DD-RSH-CAM predicts that substitutional As on the P site (As$_\text{P}$) in AlInP$_2$ [P-4m2] has a stable dopant charge state q (the only one) of 0.00 e. r²SCAN predicts that a Ga atom (bonded to 4 O; 3.67 Å from the defect) at an O vacancy holding one H (charge +1; as H on metal; the missing O was bonded to 2 In and 2 Zn; nearest metals Zn at 2.0 Å, In at 2.3 Å, In at 2.3 Å, Zn at 3.0 Å and Zn at 3.1 Å) in amorphous oxide with a metal composition of In:Ga:Zn = 2:1:3 (remark: such values missed their lab check; a learned potential made the glass) has a gallium-71 quadrupolar coupling C_Q of -8.8 MHz and an EFG asymmetry parameter η of 0.46.